## Ta4Cr3 (P6/mmm)
DFT (r2SCAN) results
density of states N(E) averaged over approximately E_F ± 0.2 eV: 0.700 states/eV per atom